Calculated properties

Formula	System	Theory	Remark	Nuclear quadrupole coupling constant C_Q of ⁶⁷Zn [MHz]
a-InGaZnO₄ (cooling rate 3 K/ps)	Zn atom (bonded to 4 O; 2.82 Å from the defect) at an O vacancy (charge +2; the missing O was bonded to 2 Ga and 1 Zn; nearest metals Ga at 1.9 Å, Ga at 2.0 Å, Zn at 2.7 Å, Zn at 2.8 Å and Zn at 3.2 Å)	HSE06 on r2SCAN geometries	such values missed their lab check; a learned potential made the glass	30.1